Q: What does r2SCAN meta-GGA give for Sr2AgAu3Al6 (space group P-6m2)?
A: The E_form is -0.52 eV per atom.